* orthorhombic TaCo5 (Cmmm): DFT (PBEsol) longitudinal acoustic velocity (polycrystalline average) 5.872 km/s, polycrystalline transverse sound velocity 3.159 km/s, ΘD (elastic) 468.4 K
* Hf2N2Se (Immm): DFT (PBEsol) longitudinal acoustic velocity (polycrystalline average) 4.955 km/s, polycrystalline transverse sound velocity 2.649 km/s, ΘD (elastic) 342.0 K
* LiAgIn2Se3S (P1): HSE12s longitudinal acoustic velocity (polycrystalline average) 3.612 km/s, polycrystalline transverse sound velocity 1.830 km/s, ΘD (elastic) 205.3 K
* cubic Ta3Te (Pm-3n): SevenNet-l3i5 (machine-learned potential) longitudinal acoustic velocity (polycrystalline average) 4.271 km/s, polycrystalline transverse sound velocity 2.114 km/s, ΘD (elastic) 267.8 K
* cubic Au4Ca4Bi3Sb (P-43m): hybrid DFT (HSE06) longitudinal acoustic velocity (polycrystalline average) 3.324 km/s, polycrystalline transverse sound velocity 1.825 km/s, ΘD (elastic) 201.7 K
* CaCd2La (Fm-3m): PET-OMAD-S (machine-learned potential) longitudinal acoustic velocity (polycrystalline average) 3.338 km/s, polycrystalline transverse sound velocity 1.748 km/s, ΘD (elastic) 191.2 K
* monoclinic Y3Zr3Sb5As (Cm): DFT (PBEsol) longitudinal acoustic velocity (polycrystalline average) 4.574 km/s, polycrystalline transverse sound velocity 2.496 km/s, ΘD (elastic) 282.3 K
* orthorhombic TiNb2Mo3 (Cmmm): DFT (PBEsol) longitudinal acoustic velocity (polycrystalline average) 5.931 km/s, polycrystalline transverse sound velocity 2.899 km/s, ΘD (elastic) 384.9 K
* cubic Ti4Ir3PtGe4 (P-43m): DFT (PBEsol) longitudinal acoustic velocity (polycrystalline average) 4.806 km/s, polycrystalline transverse sound velocity 2.109 km/s, ΘD (elastic) 275.1 K
* cubic ScPdCuZn (F-43m): MACE-MPA-0 (machine-learned potential) longitudinal acoustic velocity (polycrystalline average) 4.080 km/s, polycrystalline transverse sound velocity 1.678 km/s, ΘD (elastic) 225.5 K
* HfZrPd4 (F-43m): MACE-MPA-0 (machine-learned potential) longitudinal acoustic velocity (polycrystalline average) 4.666 km/s, polycrystalline transverse sound velocity 2.319 km/s, ΘD (elastic) 298.8 K
* TaNiCuAl (F-43m): PET-OMAD-S (machine-learned potential) longitudinal acoustic velocity (polycrystalline average) 4.801 km/s, polycrystalline transverse sound velocity 2.144 km/s, ΘD (elastic) 303.9 K